Computed values

Formula & Space group & System & Functional & Remark & E$_{form}$ [eV] \\
\hline
Rh$_2$NdB$_2$C & I4/mmm & neutral vacant carbon site, C-rich & DFT (r2SCAN) & - & -0.14 \\
hexagonal GST-147 & P-3m1 & neutral vacant germanium site, Ge-rich & r2SCAN+rVV10 & - & -0.27 \\
Rh2O3(II)-type indium oxide & - & neutral vacant indium site, In-rich & DFT (r2SCAN) & - & 8.45 \\
zinc gallate (ZnGa$_2$O$_4$) & Imma & neutral vacant oxygen site, site 8h at 0 0.01 0.24, O-rich & DFT (r2SCAN) & - & 4.77 \\
AgHg2InTe4 & I-42m & neutral Hg vacancy, Hg-rich & r2SCAN+rVV10 & - & 0.95 \\
Ba4BiInO8 & Cmmm & neutral In vacancy, In-rich & DFT (r2SCAN) & - & 7.72 \\
calcium tantalum oxide (Ca$_4$Ta$_2$O$_9$) & P-3c1 & neutral vacant calcium site, site 4d at 1/3 2/3 0.02, Ca-rich & DFT (r2SCAN) & - & 9.74 \\
calcium gadolinium oxide (CaGd$_4$O$_7$) & P-1 & neutral vacant oxygen site, site 2i at 0.44 0.02 0.72, O-rich & DFT (r2SCAN) & - & 6.53 \\
intermetallic Zr$_6$Rh$_7$Al$_{16}$ & Fm-3m & neutral vacant rhodium site, site 4a at 0 0 0, Rh-rich & DFT (r2SCAN) & - & 3.15 \\
Nb3Cr3N & Fd-3m & neutral N vacancy, N-rich & DFT (r2SCAN) & - & 3.74 \\
Pd3S & Cmcm & neutral Pd vacancy, site 8g at 0.19 0.35 0.25, Pd-rich & DFT (r2SCAN) & - & 0.54 \\
strontium zinc arsenide (Sr$_2$Zn$_2$As$_3$) & C2/m & neutral vacant strontium site, site 4i at 0.23 0 0.84, Sr-rich & DFT (r2SCAN) & - & 3.24 \\
Ba3Sn2P4 & P21/c & neutral Sn vacancy, site 4e at 0.32 0.74 0.89, Sn-rich & r2SCAN+rVV10 & ends as P on Sn's site beside a vacancy of P & 1.31 \\
intermetallic NiPt$_8$ & I4/mmm & neutral vacant nickel site, Ni-rich & DFT (r2SCAN) & - & 1.04 \\
Nb$_4$BC$_2$ & Cmcm & neutral vacant boron site, B-rich & DFT (r2SCAN) & - & 2.12 \\
sulfur trioxide (SO$_3$) & P2$_1$/c & neutral vacant sulfur site, S-rich & r2SCAN+rVV10 & - & 5.85 \\